DFT results

K2NiCl4 (space group I4/mmm) by r2SCAN+rVV10 (remark: doubtful: it includes the strain energy of another functional's geometry) => enthalpy of formation -1.77 eV/atom
K2CuCoH6 (space group P-3m1), (11-20) surface, 8.3 Å film by r2SCAN meta-GGA => VBM depth below vacuum 3.17 eV
Ru5PdGa6 (space group C2/m) by r2SCAN+SOC => D(E) averaged from about 0.4 eV below to about 0.4 eV above EF 0.563 states/eV per atom
RuGa2Al6 (space group P31m), neutral interstitial N atom (N_{i}), 27-site supercell, all Δμ = 0 relative to the elemental phases by PET-OMAD-S (machine-learned potential) => E_f -0.83 eV
ordered Sr0.5Ca0.5Pd2In (space group P-6m2), neutral In vacancy (V_{In}), 32-site supercell, all Δμ = 0 relative to the elemental phases by PET-OMat-S (machine-learned potential) => E_f 2.21 eV
Cd4Zn2S5Te (space group P1), Sb incorporated on the S sublattice (Sb_{S}) (site 5 of 5), on 1 of 10 sublattice sites by r2SCAN+D4 (remark: doubtful) => theoretical largest energy gap near the Fermi level 0.611 eV
MgInAlSe4 (space group I-4) by r2SCAN meta-GGA => unit-cell parameter a 5.930 Å, unit-cell edge length c 10.94 Å
Ir3RuO8 (space group R-3) by MACE-MPA-0 (machine-learned potential) => GH 118.5 GPa, aggregate Young's modulus Y (VRH) 309.3 GPa, Γ-point frequency of the computational cell's topmost phonon branch 558.1 cm-1, excess enthalpy over a mechanical mixture of Pa-3 RuO2 and Pa-3 IrO2 0.306 meV per atom, isotropic Poisson ratio (VRH) 0.305, aggregate compressional wave velocity VP 6.200 km s⁻¹